Calculated properties

crystal; system; theory; remark; Zr 3d5/2 binding energy (referenced to the vacuum level of the adsorbate-free surface, calibrated to one measured line) [eV]
pristine monoclinic ZrO2(-111); "surface Zr atom (bonded to 6 O, and to C of the adsorbate; 1.4 Å below the adsorbate-free surface's top heavy atom) beside intact adsorbed GaMe3, adsorbed at an areal density of 0.75/nm²"; PBEsol ΔSCF on r2SCAN+rVV10 geometries; "its lab check passed, but had no case like this; its calibration, in a metal, may not carry over; less sure for a transition metal in a compound"; 186.58